Task: estimate the DD-r2SCAN result for Ru_Ga in GaN (gallium nitride) (spin-polarized, total moment 1 μB at charge state +2 and 0 μB at charge state +1) (remark: such values missed their lab check).
Answer: free-to-bound emission linewidth at 0 K (electron capture in charge state +2) 0.42 eV